Computed values

compound, system, functional, remark, XPS chemical shift of Hf 4f7/2 from the substrate component [eV], initial-state contribution to the Hf 4f7/2 core-level shift relative to the substrate peak [eV], core-hole screening contribution to the Hf 4f7/2 BE shift relative to the substrate signal [eV]
"HfO2(-111) (monoclinic, hydroxylated, 2.3 terminal OH nm⁻² + 2.3 bridging OH nm⁻²)", "surface Hf atom (bonded to 6 O, and to Cl of the adsorbate; 1.5 Å below the adsorbate-free surface's top heavy atom; one of 2 alike) beside reacted SiCl2 (split into ClSi (on Hf and O) and Cl (on Hf)), θ = 0.76 nm⁻²", r2SCAN ΔSCF on r2SCAN+rVV10 geometries, "its lab check passed, but had no case like this; other products may be lower; less sure for a transition metal in a compound", 0.09, 0.02, 0.07